DFT results

Task: estimate the DD-RSH-CAM result for Ca_Si in 4H-silicon carbide (Wyckoff 2a site, 4-fold coordinated by C, mean neighbour distance 1.88 Å) (remark: this charge state isn't settled).
Answer: nearest-neighbour Ca–C distance, charge state +2 2.26 Å and off-centre displacement of the Ca atom at charge +2 0.11 Å

Q: What does r2SCAN+rVV10 give for the etch step (*O)3Si(OSi(CH3)3) + HCl(g) → (*O)2SiCl(OSi(CH3)3) + *OH (HCl breaking the Si-O back bond) on amorphous SiO2 carrying 2.1 O-bound trimethylsilyl groups and 2.1 OH on each square nanometer (reaction site: Si, initial bonds to O: 1.59, 1.61, 1.65 and 1.65 Å, bond broken: 1.65 Å, cell area: 1.45 nm²) (remark: one patch of a glass that a learned potential made; one site of one small amorphous model; so low a frequency is only rough)?
A: The lower bound on the magnitude of the TS imaginary frequency is 100 cm-1.

Q: What does r2SCAN-D4//ωB97X-D3(BJ) give for the dissociative attachment process e + NbOBr → O⁻ + NbBr in the gas phase (remark: not checked against measurements)?
A: The thermochemical threshold E_th(0 K) is 6.04 eV.

Task: estimate the HSE06 result for Bi_ad on free-standing ML 2H-MoSe2 (remark: lacks dispersion, which matters here; not checked against measurements).
Answer: uncharged defect formation energy with solid bismuth as the reservoir 2.23 eV

Q: What does r2SCAN-D4//ωB97X-D3(BJ) give for the appearance of Cl⁺ from gaseous RuCl(NH2) under electron impact (co-products: Ru(NH2) + 2 e⁻) (remark: not checked against measurements)?
A: The thermochemical threshold E_th(0 K) is 17.29 eV.

Task: estimate the PBEsol result for cerium-doped HfO2 in the polar Pca2_1 phase, Ce on 12.5% of cation sites (zero stress, single Hf28Ce4O64 SQS, homogeneous polarization switching via the tetragonal phase) (remark: not checked against measurements).
Answer: switching barrier E_b 53.4 meV per formula unit, reaction energy of polarization switching, E_final − E_initial, without dopant rearrangement 3.2 meV per formula unit and ferroelectric polarization P_s along c, half of the total reversal 2P_s 48.8 μC/cm²

Q: What does ωB97M-V//r2SCAN+rVV10 give for the reaction Mo(CO)6 → MoC6O6(NH2)* (in which the surface's Si-N bond parts, with what it took from the surface in brackets) at a full inhibitor layer of butanoic acid (bound by nPrCOOH + NH2* → C4H7O2* + NH3; 4.3 per nm²) on amorphous Si3N4 surface with 4.3 NH2 nm⁻² and 4.3 NH nm⁻² (1.16 nm² supercell) (remark: not checked against measurements; its edge-sharing tetrahedra may be unusually reactive; one patch of a glass that a learned potential made; the slab has a lower form)?
A: The energy change of reaction from isolated reactants to adsorbed products is 0.74 eV.

Q: What does r2SCAN+rVV10 give for a Cl atom (bonded to Al of the surface; Cl-surface Al 2.12 Å) of the adsorbed product of the step HfCl3* → HfCl2* + Cl* (earlier: HfCl4 dissociates at its bond to Cl) on bare α-Al2O3 (0001) substrate (surface concentration Γ = 0.73 nm⁻²) (remark: the product may have lower forms)?
A: The z coordinate relative to the highest non-hydrogen atom of the slab without adsorbate is 2.6 Å.

Task: estimate the RPBE//rev-vdW-DF2 result for the reaction Mo(C6H6)* → Mo(cyclo[CCHCHCHCHCH])* + H* on Si-terminated tetragonal MoSi2(112).
Answer: forward activation barrier from the adsorbed reactant 1.96 eV

Q: What does r2SCAN+rVV10 give for In- and Nb-codoped o-ZrO2 (Pca2₁), In at 12.5% and Nb at 12.5% of the cation sublattice (fully relaxed (zero stress), one Zr24In4Nb4O64 SQS realization, single ferroelectric domain, Voigt axes 1 ∥ long lattice vector and 3 ∥ P counted from fluorite) (remark: not checked against measurements)?
A: The piezoelectric coefficient d33 is -2.9 pm/V, the piezoelectric coefficient d31 is -7.1 pm/V, the piezoelectric coefficient d32 is -2.7 pm/V, the piezoelectric coefficient d15 is -5.0 pm/V, the piezoelectric coefficient d24 is 8.9 pm/V and the effective thin-film piezoelectric constant d33,f, clamped in plane, along c is -5.45 pm/V.

Q: What does r²SCAN give for C40 VSi2(0001) with a flat, clean surface (primitive surface cell) (remark: not checked against measurements; a lower electronic state was found but not used)?
A: The fraction of electrons reflected into a different band is 0.07.

Task: estimate the PBEsol result for antifluorite dirhodium phosphide (structure optimized with r2SCAN).
Answer: Fermi velocity averaged over the Fermi surface 8.85 ×10⁵ m/s